* Sc2Pd3Ga (space group P-3m1): r2SCAN spectral width of the indefinite-permittivity range 0.00 eV, mean interband ε″ (800–2500 nm) 37